DFT results

1. ordered Mg0.5Zn0.5O (Pmc21, orthorhombic), sodium at the zinc position, ordered alloy: r2SCAN Na–O nearest-neighbour bond length for charge 0 2.14 angstrom, off-centre displacement of the Na atom at charge 0 0.08 angstrom